Cr2PtSe2Te4 [P3m1] (+3% biaxial strain in the (0001) plane) was studied in rev-vdW-DF2, where its strain perpendicular to the (0001) plane equals -3.221 %.
intermetallic Ni6GaSn [P-6m2, no. 187] ((0001) plane strained biaxially by +3.6%) was studied in PBE, where its strain perpendicular to the (0001) plane equals -2.707 %.